DFT results

- Ba₃SrZn₂W₂O₁₂ [No. 160], vacant zinc site (Va_Zn), Wyck. 3a, frac. coords. 0 0 0.63, most defect-favoring growth limit: r2SCAN with HSE06 band edges formation energy for E_F in the middle of the band gap 0.95 eV
- Ca₂Ru₁.₅Sb₀.₅O₇ [No. 227], disordered solid solution: r2SCAN energy of mixing 9.8 meV per atom, ΔH_mix/[x(1 − x)] 0.286 eV per shared site, mass per unit volume 5.01 g/cm^3, excess volume relative to Vegard's law 0.2 %
- AgBiSCl₂ [No. 63], hydrogen at an interstitial site (Hᵢ), growth conditions giving the lowest defect formation energy: r2SCAN with HSE06 band edges formation energy for E_F in the middle of the band gap 1.17 eV
- Sb₂O₂(SO₄) [No. 18]: r2SCAN+rVV10 exfoliation energy normalised by in-plane area 22.4 meV/Å², energy cost per atom of exfoliating a layer 67 meV per atom, ionisation energy I of the free-standing layer 6.89 eV, 1L electron affinity 2.13 eV
- BeCdSi₂P₄ [No. 82], vacant silicon site (Va_Si), 2b site (0, 0, 0.5), under growth conditions most favorable to the defect: r2SCAN with HSE06 band edges formation energy for E_F in the middle of the band gap 1.81 eV
- Cs₂LiScCl₆ [No. 166], lithium self-interstitial (Liᵢ), growth conditions giving the lowest defect formation energy: r2SCAN+rVV10 with HSE06 band edges (remark: further charges may be stable) formation energy in the +1 charge state with the Fermi level at the valence band maximum -3.64 eV, formation energy in the 0 charge state with the Fermi level at the valence band maximum 0.39 eV
- La₂MnAgAs₂O₂ [No. 115], (102) facet, AgO-terminated, with As beneath and, on the other side, MnO-terminated, with As beneath: r2SCAN averaged surface energy E_surf 0.73 J/m2, average isotropic surface stress (positive = tensile) 0.9 N/m
- cadmoselite (cadmium(II) selenide), selenium self-interstitial (Seᵢ): r2SCAN+rVV10 with HSE06 band edges full width at half maximum of the emission band at 300 K for electron capture at charge +1 0.31 eV
- Ba4Ga2O7 [P21/c], K on Ba's site, site 4e at 0.25 0.55 0.79: r2SCAN with HSE06 band edges (remark: further charges may be stable) E_ZPL (electron capture, initial charge 0) 3.99 eV, structural relaxation energy after a defect of charge 0 captures an electron 1.12 eV, average vibrational quantum for electron capture by a centre of charge 0 45 meV, S (Huang–Rhys, lower bound) for e⁻ capture at q = 0 25.0, classical activation energy for non-radiative electron capture by a centre of charge 0 1.83 eV, luminescence band maximum for radiative capture of an electron by the defect with charge 0 2.87 eV
- Cu₃PSe₂S₂ [No. 31]: r2SCAN with HSE06 band edges p-type Fermi-level pinning energy relative to the valence band maximum -1.10 eV, n-type doping limit below the CBM 1.03 eV
- SmMn₂Si₂ [No. 139], (101) facet, terminated by half a layer of Sm, with Mn beneath: r2SCAN outward displacement of the outermost Sm atoms relative to the slab centre -0.27 Å
- SrHg₂ [No. 74], (101) facet, Sr-terminated, with 2 Hg beneath: r2SCAN surface energy σ 0.77 J/m2